crystal	case	method	remark	result
one NO molecule on free-standing monolayer h-BN with a triangular nine-atom hole (six B and three N) whose 9 rim atoms each carry one H	-	r²SCAN+rVV10	r2SCAN+rVV10 missed its lab check on the few such cases measured; only a gas that has settled in a well meets a barrier	energy relative to the free gas (at the transition state for passing through) -0.064 eV
GaN (gallium nitride)	Cu replacing Ga, charge 0, spin 1, about Cs symmetry, nucleus: Ga with 4 N at 1.94 to 1.96 Å, 3.19 Å from the atom with the most spin, mean of 2 alike	HSE	the isotropic part lacks core polarization	isotropic ⁶⁹Ga hyperfine coupling a -22.8 MHz; axial ⁶⁹Ga hyperfine coupling b (A∥ = a + 2b) 0.86 MHz
solid Al2(dmae)2(Me)4	molecular crystal, space group Pccn, 4 formula units per primitive cell, hypothetical packing copied from the In analogue	rev-vdW-DF2	this method missed its lab check on differences between like compounds; melting and decomposition are ignored; this method overstates metal-organics' vapor pressures, on average over tenfold; this functional's sublimation energies depend on the pseudopotentials	log10 of the vapor pressure in Pa (25 °C) -3.5; log10 of the vapor pressure in Pa (75 °C) -0.5; log10 of the vapor pressure in Pa (125 °C) 1.8; log10 of the vapor pressure in Pa (175 °C) 3.5; sublimation temperature at a vapor pressure of 1 Torr 408 K
SiO₂(101) surface (α-cristobalite) bearing 4.9 OH/nm² as single silanols	reaction O-TaCl4* + BH3 → O-TaHCl3* + BH2Cl (ligand swap with a co-reactant; following O-H* + TaCl5 → O-TaCl4* + HCl; the grafted Ta is bonded to one O and one OH of the surface), in-plane supercell area 1.63 nm²	HSE06-D3(BJ)//r²SCAN+rVV10	not checked against measurements	adsorption energy before reaction (negative if bound) -0.93 eV; reaction energy (from the separated reactants to the separated products) 0.37 eV; reaction energy (from the separated reactants to the separated products, at the best site found) 0.24 eV; reaction energy (from the separated reactants to the adsorbed products, before desorption) -0.34 eV; desorption energy of the gaseous product 0.71 eV